DFT results

r2SCAN run on 6H-SiC (space group P63mc) (remark: doubtful: it includes the strain energy of another functional's geometry) finished: ΔE relative to R3m = -0.72 meV/atom